## tetragonal YC2, tungsten dopant on an yttrium site, 1 in 16
HSEsol results
D(E) averaged from about 0.4 eV below to about 0.4 eV above EF: 0.205 states/eV per atom